DFT results

Compound; System; Method; Remark; Upper cutoff frequency for 50% of the cumulative phonon thermal conductivity [THz]; Phonon mean free path ℓ at which the normalised accumulated κ is 50% [nm]
4H-silicon carbide; lead-for-silicon substitution, 4H polytype, hexagonal (h) Si site, neutral, 1e20 defects/cm³, 300 K, relaxation-time approximation; r²SCAN + T-matrix and Boltzmann transport; this method missed its lab check; 6.7; 77
diamond (carbon); lithium in an interstitial position, charge -1, no free-carrier scattering, 1e20 defects/cm³, 300 K, relaxation-time approximation; r²SCAN + T-matrix and Boltzmann transport; this method missed its lab check on dopants that give free carriers; 6.3; 1400